Computed values

[DFT (r2SCAN)] GaNiLa2Si2 (100) [Imm2, no. 44], 8.3 Å thick film: density of states within about 0.2 eV of the Fermi level = 0.591 states/eV per atom
[DFT (LDA)] ordered Ba0.5Sr0.5 (10-10) [P-3m1, no. 164], 3.7 Å thick film (remark: doubtful): density of states within about 0.2 eV of the Fermi level = 2.599 states/eV per atom
[HSE06+D3(BJ)] SbSe2 [R-3m], sheet, 2 layers: density of states within about 0.2 eV of the Fermi level = 0.583 states/eV per atom
[DFT (LDA)] CaPdCuGa2 [I-4m2], (100) surface, 4.2 Å film: density of states within about 0.2 eV of the Fermi level = 0.492 states/eV per atom
[BEEF-vdW] Mg5Pd4Ni [P4/mmm], (110) surface, 8.5 Å film (remark: doubtful): density of states within about 0.2 eV of the Fermi level = 0.388 states/eV per atom
[DFT (r2SCAN)] AlB2-type CrB2 [P6/mmm], (10-11) surface, 7.7 Å film: density of states within about 0.2 eV of the Fermi level = 0.380 states/eV per atom, spin polarisation near the Fermi level = -7.25 %, largest spin moment on one atom = 0.863 μB
[DFT-PBEsol] In4NiSr (110) [Cmcm, no. 63], 12.9 Å thick film: density of states within about 0.2 eV of the Fermi level = 0.456 states/eV per atom
[DFT (r2SCAN)] Zr5C2N3 (110) [I4/mmm, no. 139], 6.9 Å thick film: density of states within about 0.2 eV of the Fermi level = 0.264 states/eV per atom
[hybrid DFT (HSE06)] In6Rh5 (001) [Immm, no. 71], 20.3 Å thick film: density of states within about 0.2 eV of the Fermi level = 0.324 states/eV per atom
[DFT (r2SCAN)] Nb2TaTiN4 [P4mm, no. 99]: density of states within about 0.2 eV of the Fermi level = 0.425 states/eV per atom
[vdW-DF-cx] RuNbGe [P-6m2, no. 187]: density of states within about 0.2 eV of the Fermi level = 0.504 states/eV per atom, mean Fermi velocity = 5.660 10⁵ m/s
[DFT (r2SCAN)] MgTaRh2 [I4/mmm], (100) surface, 4.2 Å film: density of states within about 0.2 eV of the Fermi level = 0.727 states/eV per atom
[MGGAC] Zn2AgMg (100) [I-4m2, no. 119], 8.2 Å thick film: density of states within about 0.2 eV of the Fermi level = 0.312 states/eV per atom
[r²SCAN+SOC] Lu2CAt2 [P-3m1, no. 164], 2D sheet, 2 monolayers: density of states within about 0.2 eV of the Fermi level = 0.139 states/eV per atom
[DFT (LDA)] BaWFeP2 [I-4m2], (100) surface, 5.8 Å film: density of states within about 0.2 eV of the Fermi level = 0.812 states/eV per atom, spin polarisation near the Fermi level = -38.19 %, largest spin moment on one atom = 1.910 μB
[DFT-PBEsol] Cu2AsSe2S (010) [Cmc21, no. 36], 11.0 Å thick film: density of states within about 0.2 eV of the Fermi level = 0.542 states/eV per atom